Calculated properties

The fluorine-calcium pair (F_O–Ca_Hf) in monoclinic HfO2 [#14] was studied in PBE0, where its binding energy of the complex for (Ca_Hf-F_O) (q = -1) formed from Ca_Hf (q = -2) + F_O (q = +1) (isolated defects minus complex) equals 1.02 eV.

Within r2SCAN, the silicon-hafnium pair (Si_Ge–Hf_Ge) in hexagonal GeO2 is found to have a binding energy of the complex for (Hf_Ge-Si_Ge) (q = 0) formed from Hf_Ge (q = 0) + Si_Ge (q = 0) (isolated defects minus complex) of 0.08 eV.

Within HSE06, Si on Sc's site next to a vacancy of Sc in cubic Sc2O3 [Ia-3] (remark: the host may rearrange around Si_Sc–v_Sc(+3); the host may rearrange around v_Sc(+2); a lower state of v_Sc(+2) may be missing) is found to have a binding energy of the complex for Fermi level at the host's own trapped hole's level (isolated defects minus complex) of 0.87 eV.

The fluorine-fluorine pair (F_i–F_i) in GaN was studied in HSE06 (remark: the host may rearrange around F_i–F_i(+2); a lower state of F_i–F_i(+2) may be missing; F_i can rearrange into a lower defect), where its binding energy of the complex for Fermi energy at the valence band edge (isolated defects minus complex) equals 3.89 eV.

As on Si's site next to a vacancy of Ge in zinc-blende SiGe [F-43m] (an ordered alloy) was studied in r2SCAN (remark: As_Si–v_Ge(0) can rearrange into a lower defect; v_Ge(-1) can rearrange into a lower defect), where its binding energy of the complex for (As_Si-v_Ge) (q = 0) formed from As_Si (q = +1) + v_Ge (q = -1) (isolated defects minus complex) equals 1.32 eV.

C on As's site next to C on As's site in CuAu-I ordered InGaAs2 [P-4m2] (an ordered alloy) was studied in HSE06 (remark: the host may rearrange around C_As–C_As(0)), where its binding energy of the complex for neutral defects (isolated defects minus complex) equals 0.55 eV.

Within HSE06, the platinum-gallium pair (Pt_Si–Ga_Si) in Si is found to have a binding energy of the complex for (Ga_Si-Pt_Si) (q = +1) formed from Ga_Si (q = -1) + Pt_Si (q = +2) (isolated defects minus complex) of 1.15 eV, a binding energy of the complex for (Ga_Si-Pt_Si) (q = 0) formed from Ga_Si (q = -1) + Pt_Si (q = +1) (isolated defects minus complex) of 0.76 eV and a binding energy of the complex for (Ga_Si-Pt_Si) (q = -1) formed from Ga_Si (q = -1) + Pt_Si (q = 0) (isolated defects minus complex) of 0.38 eV.

Within r2SCAN, P on Se's site next to a vacancy of W in 2H-WSe2 [P63/mmc] (remark: P_Se–v_W(0) can rearrange into a lower defect; P_Se–v_W can rearrange into a lower defect) is found to have a binding energy of the complex for (P_Se-v_W) (q = 0) formed from P_Se (q = 0) + v_W (q = 0) (isolated defects minus complex) of 0.53 eV.

The phosphorus-phosphorus pair (P_Si–P_Si) in α-quartz SiO2 was studied in PBE0, where its binding energy of the complex for (P_Si-P_Si) (q = +2) formed from P_Si (q = +1) + P_Si (q = +1) (isolated defects minus complex) equals -1.32 eV.

The vacancy-sodium pair (v_F–Na_Ca) in fluorite CaF2 was studied in HSE06, where its binding energy of the complex for (Na_Ca-v_F) (q = +1) formed from Na_Ca (q = 0) + v_F (q = +1) (isolated defects minus complex) equals 0.22 eV, its binding energy of the complex for (Na_Ca-v_F) (q = 0) formed from Na_Ca (q = -1) + v_F (q = +1) (isolated defects minus complex) equals 0.70 eV, its binding energy of the complex for (Na_Ca-v_F) (q = -1) formed from Na_Ca (q = -1) + v_F (q = 0) (isolated defects minus complex) equals 0.04 eV and its binding energy of the complex for (Na_Ca-v_F) (q = -2) formed from Na_Ca (q = -1) + v_F (q = -1) (isolated defects minus complex) equals -0.66 eV.

Within HSE06, S on P's site next to a vacancy of P in zinc-blende GaP [F-43m] (remark: the host may rearrange around S_P–v_P(0); S_P–v_P can rearrange into a lower defect; v_P can rearrange into a lower defect) is found to have a binding energy of the complex for Fermi energy at mid-gap (isolated defects minus complex) of 0.53 eV and a binding energy of the complex for neutral defects (isolated defects minus complex) of 1.84 eV.

Within r2SCAN, the tin-arsenic pair (Sn_C–As_C) in C [#227] (remark: As_C–Sn_C(0) may not be converged) is found to have a binding energy of the complex for (As_C-Sn_C) (q = 0) formed from As_C (q = 0) + Sn_C (q = 0) (isolated defects minus complex) of -2.48 eV.

The scandium-carbon pair (Sc_Zr–C_O) in m-ZrO2 was studied in HSE06, where its binding energy of the complex for Fermi energy at the conduction band edge (isolated defects minus complex) equals -0.67 eV and its binding energy of the complex for neutral defects (isolated defects minus complex) equals 2.80 eV.

The boron-arsenic pair (B_C–As_Si) in 4H-SiC was studied in r2SCAN, where its binding energy of the complex for (As_Si-B_C) (q = +1) formed from As_Si (q = +1) + B_C (q = 0) (isolated defects minus complex) equals 0.82 eV and its binding energy of the complex for (As_Si-B_C) (q = 0) formed from As_Si (q = +1) + B_C (q = -1) (isolated defects minus complex) equals 1.28 eV.

Within HSE06, Al on Hf's site next to Ga on Hf's site in HfZrO4 [Pc] (an ordered alloy) is found to have a binding energy of the complex for Fermi energy at mid-gap (isolated defects minus complex) of 0.14 eV.

Within HSE06, Si on In's site next to Sn on In's site in bixbyite In2O3 [Ia-3] is found to have a binding energy of the complex for Fermi level at the host's own trapped hole's level (isolated defects minus complex) of -0.26 eV, a binding energy of the complex for Fermi energy at mid-gap (isolated defects minus complex) of -0.26 eV, a binding energy of the complex for Fermi energy at the conduction band edge (isolated defects minus complex) of -0.26 eV and a binding energy of the complex for neutral defects (isolated defects minus complex) of -0.26 eV.